Calculated properties

Ba2Sr2As2O (No. 139) by r2SCAN+rVV10 → shear modulus 31 GPa, Young's modulus 77 GPa
Gd3Pt5 (P-62m), neutral Pt vacancy by r2SCAN+rVV10 → change of the net moment by a vacancy 0.01 μB
TiS (No. 194), O interstitial defect by r²SCAN → binding energy of one added O atom 1.38 eV, volume that one added O atom takes up 17.4 Å³, change of the cell's net moment with one O atom added 0.00 μB
TaW8 (I4/mmm) by r²SCAN → shear modulus 149 GPa, Young's modulus 384 GPa
GaAsSe3 (No. 36) by r2SCAN+rVV10 → net magnetic moment 0.00 μB per atom
SrNi4Sn2 (I4/mcm), (110) surface, no spin by PBEsol → surface energy 1.23 J/m²
ZrNiIr (Imma), (211) surface, no spin by r²SCAN → work function 4.14 eV
Bi4O7 (No. 2) by r2SCAN+rVV10 → density 9.32 g/cm³, energy above competing phases -9 meV/atom, cohesive energy 4.00 eV/atom
alpha-ZnP2 (P43212) by r2SCAN+rVV10 → density 3.62 g/cm³, energy above competing phases -108 meV/atom, cohesive energy 3.24 eV/atom [experimental value: density = 3.51 g/cm³ (tetragonal)]
Mg2Ga2Se3S2 (No. 164), neutral vacancy on the Ga sublattice, under gallium-rich conditions by r2SCAN+rVV10 → formation energy 3.78 eV
CaPt(010) (No. 63) by r²SCAN → work function 3.15 eV
scheelite-type ErVO4, Br interstitial defect by the study of a defect (r2SCAN, against HSE06's band edges, with one trapped carrier's self-interaction removed) → defect's formation energy in mid-gap, under the growth that favours it 6.63 eV, interstitial's formation energy in mid-gap, from its element 5.55 eV
NaVSi2O6 pyroxene by r2SCAN+U → density 3.51 g/cm³, energy above competing phases -42 meV/atom
rhombohedral Sb (R-3m), (01-12) surface by r²SCAN → work function 4.24 eV [experimental value: Sb (R-3m): work function = 4.55 eV (polycrystal, preferred literature value)]
NaCdBi (Pnma), (011) surface by r2SCAN+rVV10 → work function 3.16 eV
CoGa2Al6(10-12) (No. 189), non-spin-polarized by r²SCAN → surface energy 1.01 J/m²